Calculated properties

crystal & space group & system & functional & remark & result \\
\hline
C$_{18}$H$_4$Br$_4$N$_4$S$_4$ & P-1 & - & PET-OMat-S+D3(BJ) (machine-learned potential) & - & lowest q = 0 optical phonon frequency ν$_{opt}$ (minus sign if imaginary) 38.92 1/cm \\
intermetallic Ta$_5$WNb$_6$ & Immm & - & SevenNet-l3i5 (machine-learned potential) & - & lowest q = 0 optical phonon frequency ν$_{opt}$ (minus sign if imaginary) 79.07 1/cm \\
Ce$_2$CuO$_4$ (cerium copper oxide) & I4/mmm & - & MACE-MPA-0 (machine-learned potential) & - & lowest q = 0 optical phonon frequency ν$_{opt}$ (minus sign if imaginary) 67.16 1/cm \\
Sc$_9$Al$_3$SO$_2$ & P-3m1 & - & SevenNet-l3i5 (machine-learned potential) & - & lowest q = 0 optical phonon frequency ν$_{opt}$ (minus sign if imaginary) 50.96 1/cm \\
intermetallic Sc$_2$TaCo$_2$ & Cmmm & - & MACE-MPA-0 (machine-learned potential) & - & lowest q = 0 optical phonon frequency ν$_{opt}$ (minus sign if imaginary) 36.82 1/cm \\
AuPdNiGa & Pmmm & - & LDA & - & lowest q = 0 optical phonon frequency ν$_{opt}$ (minus sign if imaginary) 83.66 1/cm \\
CdAc2O4 & I4/mmm & - & SevenNet-0 (machine-learned potential) & - & lowest q = 0 optical phonon frequency ν$_{opt}$ (minus sign if imaginary) -88.02 1/cm \\
carbon dioxide (CO$_2$) & Pbcn & pressure: 8 GPa & r²SCAN+D3(BJ) & - & lowest q = 0 optical phonon frequency ν$_{opt}$ (minus sign if imaginary) -45.92 1/cm \\
Sr2CdAl7 & P-4m2 & - & MACE-MPA-0 (machine-learned potential) & - & lowest q = 0 optical phonon frequency ν$_{opt}$ (minus sign if imaginary) 64.74 1/cm \\
intermetallic Ta$_5$Mn$_2$ & C2/m & - & PBEsol & - & lowest q = 0 optical phonon frequency ν$_{opt}$ (minus sign if imaginary) 92.55 1/cm \\
Lu$_2$TeS & P6$_3$/mmc & - & PBEsol & - & lowest q = 0 optical phonon frequency ν$_{opt}$ (minus sign if imaginary) 64.16 1/cm \\
Mg6CdAl & P4/mmm & - & PET-OMAD-S (machine-learned potential) & - & lowest q = 0 optical phonon frequency ν$_{opt}$ (minus sign if imaginary) 86.37 1/cm \\
LaNa$_3$Se$_3$ (lanthanum sodium selenide) & R-3 & - & PBEsol & - & lowest q = 0 optical phonon frequency ν$_{opt}$ (minus sign if imaginary) 55.24 1/cm; photon energy at which the absorption coefficient reaches 10 μm⁻¹ 3.104 eV; reflectance R at λ = 589 nm 20.01 %; index of refraction n for 589 nm light 2.619; extinction coefficient k at 589 nm 0.000; index of refraction n for 193 nm light 1.532 \\
MnMoP$_2$ (manganese molybdenum phosphide) & P6$_3$/mmc & - & r2SCAN & doubtful & lowest q = 0 optical phonon frequency ν$_{opt}$ (minus sign if imaginary) 125.6 1/cm \\
Ti4MnMoNi2 & P4/mmm & - & SevenNet-l3i5 (machine-learned potential) & - & lowest q = 0 optical phonon frequency ν$_{opt}$ (minus sign if imaginary) -36.30 1/cm \\
InGa3Al4N2As6 & Cm & - & SevenNet-0 (machine-learned potential) & - & lowest q = 0 optical phonon frequency ν$_{opt}$ (minus sign if imaginary) 41.56 1/cm \\
CrTa$_4$NbB$_6$ (chromium tantalum niobium boride) & P2/m & - & PET-OMat-S (machine-learned potential) & - & lowest q = 0 optical phonon frequency ν$_{opt}$ (minus sign if imaginary) 127.9 1/cm \\
intermetallic BaMg$_2$Cu$_3$ & P4/mmm & - & PBEsol & - & lowest q = 0 optical phonon frequency ν$_{opt}$ (minus sign if imaginary) 56.83 1/cm \\
SnSi4C5 & Cm & - & PET-OMat-S (machine-learned potential) & - & lowest q = 0 optical phonon frequency ν$_{opt}$ (minus sign if imaginary) 156.1 1/cm \\
CuAgAsO$_3$ & Pc & - & r2SCAN & - & lowest q = 0 optical phonon frequency ν$_{opt}$ (minus sign if imaginary) 20.82 1/cm \\
RbInHf2O6 & P4/mmm & - & MACE-MPA-0 (machine-learned potential) & - & lowest q = 0 optical phonon frequency ν$_{opt}$ (minus sign if imaginary) -51.43 1/cm \\
Ti$_3$Se$_2$Te$_4$ & P-3m1 & - & r²SCAN+D3(BJ) & - & lowest q = 0 optical phonon frequency ν$_{opt}$ (minus sign if imaginary) 22.69 1/cm \\
C$_{13}$H$_{11}$Br$_2$N$_2$Sb & Cm & pressure: 8 GPa & r2SCAN & - & lowest q = 0 optical phonon frequency ν$_{opt}$ (minus sign if imaginary) 76.13 1/cm; average high-frequency dielectric constant 4.640; directionally averaged long-wavelength refractive index 2.154 \\
TaRhCu2Ni2 & Imm2 & - & PET-OMat-S (machine-learned potential) & - & lowest q = 0 optical phonon frequency ν$_{opt}$ (minus sign if imaginary) 96.35 1/cm \\
GeSi$_5$ & P-3m1 & ε_[0001] = +2%, uniaxial & Tersoff (force field) & - & lowest q = 0 optical phonon frequency ν$_{opt}$ (minus sign if imaginary) 65.31 1/cm \\
YSc2SiC & P4/mmm & - & MACE-MPA-0 (machine-learned potential) & - & lowest q = 0 optical phonon frequency ν$_{opt}$ (minus sign if imaginary) 64.84 1/cm \\
C$_{20}$H$_{14}$N$_2$S$_6$ & P2$_1$/c & pressure: 4.5 GPa & HSE06+D3(BJ) & - & lowest q = 0 optical phonon frequency ν$_{opt}$ (minus sign if imaginary) 46.59 1/cm \\
CoPt3 & Cmmm & - & r2SCAN & - & lowest q = 0 optical phonon frequency ν$_{opt}$ (minus sign if imaginary) 67.75 1/cm \\
intermetallic Mn$_{14}$FeGa & Amm2 & - & SevenNet-0 (machine-learned potential) & - & lowest q = 0 optical phonon frequency ν$_{opt}$ (minus sign if imaginary) 58.21 1/cm \\
In$_2$B$_4$P$_3$Sb$_3$ & P3m1 & - & PET-OMAD-S (machine-learned potential) & - & lowest q = 0 optical phonon frequency ν$_{opt}$ (minus sign if imaginary) 23.08 1/cm \\
Ru2Co5Ni & I4/mmm & - & PET-OMat-S (machine-learned potential) & - & lowest q = 0 optical phonon frequency ν$_{opt}$ (minus sign if imaginary) 86.15 1/cm \\
HfMnCrO$_6$ (hafnium manganese chromium oxide) & P312 & - & MACE-MPA-0 (machine-learned potential) & - & lowest q = 0 optical phonon frequency ν$_{opt}$ (minus sign if imaginary) 126.3 1/cm \\